Q: What does PBEsol give for V₈CrMo₃ [No. 12]?
A: The minimum optical phonon frequency ω_min at the Γ point (imaginary modes negative) is 159.8 cm^-1.

Q: What does PET-MAD-S 1.6 (machine-learned potential) give for LiGaTe2 [I4/mcm]?
A: The minimum optical phonon frequency ω_min at the Γ point (imaginary modes negative) is -93.37 cm^-1.

Task: estimate the SevenNet-0 (machine-learned potential) result for Sr₂CuH₆ [No. 164].
Answer: minimum optical phonon frequency ω_min at the Γ point (imaginary modes negative) 102.5 cm^-1

Q: What does PBEsol give for LaTa₃O₉ [No. 62]?
A: The minimum optical phonon frequency ω_min at the Γ point (imaginary modes negative) is 26.60 cm^-1, the orientationally averaged electronic relative permittivity ε_r,∞ is 5.669 and the orientationally averaged refractive index in the long-wavelength limit is 2.381.

Q: What does PET-MAD-S 1.6+D3(BJ) (machine-learned potential) give for SrGaSiH [No. 156]?
A: The minimum optical phonon frequency ω_min at the Γ point (imaginary modes negative) is 132.2 cm^-1.

Q: What does SevenNet-0 (machine-learned potential) give for Sb4Ta2O11 [P-1]?
A: The minimum optical phonon frequency ω_min at the Γ point (imaginary modes negative) is 37.71 cm^-1.

Task: estimate the PBEsol result for cesium hexachloroniobate(V) [No. 216].
Answer: minimum optical phonon frequency ω_min at the Γ point (imaginary modes negative) 32.38 cm^-1, orientationally averaged electronic relative permittivity ε_r,∞ 3.007, orientationally averaged refractive index in the long-wavelength limit 1.734 and birefringence n_∥ − n_⊥ relative to the optic axis 0.000

Q: What does MACE-MPA-0 (machine-learned potential) give for NbCrMo₂C₂N₂ [No. 164]?
A: The minimum optical phonon frequency ω_min at the Γ point (imaginary modes negative) is 54.93 cm^-1.